First-principles data

crystal & space group & case & theory & result & lab value \\
\hline
orthorhombic KSCN & - & - & derived from HSE06, and from the study of self-trapping (r²SCAN, with the carrier's self-interaction removed), with any spin-orbit correction & calculated E_g (incl. any SOC shift) − STH level depth 4.28 eV & - \\
AlSiTe3 & P-31m & - & r²SCAN+D4 & elastic shear modulus 17 GPa; E 43 GPa & - \\
Ag2HgSiTe2Se2 & C2 & As on Te's site & r²SCAN+rVV10, against HSE06's band edges & donor CTL below the CB minimum 0.89 eV; acceptor transition level relative to the valence band maximum 0.11 eV; deepest defect energy level (above the VBM or below the CBM, whichever is closer) 0.11 eV & - \\
Zr2IrAl3 & R-3m & - & r2SCAN meta-GGA & elastic shear modulus 99 GPa; E 245 GPa & - \\
PdPS & Pbcn & - & r²SCAN+rVV10 & elastic shear modulus 33 GPa; E 85 GPa & - \\
Tl2ZrI6 & R-3 & - & HSE06 hybrid DFT & calculated smallest direct band-gap energy E_g,dir 2.58 eV; calculated E_g^SOC 2.31 eV & - \\
BaSn3O4 & P-62c & - & r²SCAN+rVV10 & B_0 45 GPa & - \\
ordered ZnTe0.8Se0.2 & P3m1 & - & r²SCAN+rVV10 & B_0 54 GPa & - \\
1T-HfTe2 & P-3m1 & (0001) surface & r2SCAN meta-GGA & work function φ 4.8 eV & - \\
IrCuB & Fdd2 & (010) surface & the study of adsorption in HSE06 (starting from r²SCAN's structures) & HSE06 adsorption energy of S -1.46 eV & - \\
TiWNi6 & P-6m2 & (0001) surface & r2SCAN meta-GGA & non-dissociative H2O adsorption energy with the r2SCAN functional -0.90 eV & - \\
AcHg2Sn & Fm-3m & - & r2SCAN meta-GGA & mass density 11.03 g/cm3; decomposition energy (negative if stable) 66 meV per atom; cohesive energy (E_coh) 2.41 eV atom⁻¹; total density of states (TDOS) at E_F 0.54 per eV per atom & - \\
Hf10In3Sb3 & P-62m & - & r2SCAN meta-GGA & net magnetization 0.0 Bohr magnetons per atom & - \\
V40Si10C21 & Amm2 & spin-restricted & r2SCAN meta-GGA & E_f -0.6 eV atom⁻¹ & - \\
wollastonite (CaSiO3) & P-1 & - & derived from HSE06, and from the study of self-trapping (r²SCAN, with the carrier's self-interaction removed), with any spin-orbit correction & calculated E_g (incl. any SOC shift) − STH level depth 4.09 eV & - \\
PtSnSe & P213 & - & r²SCAN+rVV10 & volume per atom 21 Å3/atom & - \\
Zr5Al3C & P63/mcm & - & GGA-PBEsol & calculated bandgap energy 0.0 eV & - \\
AgIn2SbTe2 & I-4m2 & (001) surface & r²SCAN+rVV10 & semilocal EA 4.77 eV; semi-local DFT ionization potential (IP) 4.89 eV & - \\
C6N4 & P21/c & (012) surface & r²SCAN+rVV10 & surface energy 0.1 J/m2 & - \\
Ta3Co & Pm-3n & (210) surface & r2SCAN meta-GGA & surface energy 2.9 J/m2 & - \\
Ti2ReOs & Fm-3m & (221) surface & r²SCAN+rVV10 & surface energy 3.7 J/m2 & - \\
SrBi2O4 & C2/m & neutral O vacancy, O-rich & r²SCAN+rVV10 & formation enthalpy 3.6 eV & - \\
CaHg2ZnTe4 & I-4 & - & r²SCAN+rVV10 & mass density 6.03 g/cm3; decomposition energy (negative if stable) 127 meV per atom; cohesive energy (E_coh) 2.49 eV atom⁻¹ & - \\
hexagonal Al4SiC4 & - & - & r2SCAN meta-GGA & mass density 3.04 g/cm3; decomposition energy (negative if stable) 51 meV per atom; cohesive energy (E_coh) 5.69 eV atom⁻¹ & density = 3.03 g/cm³ (hexagonal) \\